First-principles data

Compound  System  Functional  Remark  O K-edge absorption threshold (taken at a cross-section of 0.25 Mb) [eV]  Centre of gravity of the oxygen K-edge X-ray absorption spectrum over 528–548 eV [eV]  O K-edge XAS peak position (1st of 2 peaks) [eV]  Energy position of oxygen K-edge XANES peak 2 of 2 [eV]
InGaZnO4 (amorphous)  O atom (neighbours Zn at 1.96 Å (which has 5 O), In at 2.04 Å (5 O), In at 2.13 Å (6 O)), defect-free quenched model 1 in its rearranged, lower-energy state, convolved with a 1 eV broadening function, energy axis calibrated on the observed ZnO peak  r²SCAN with a full core hole  such values missed their lab check; a learned potential made the glass  531.58  538.21  534.6  538.5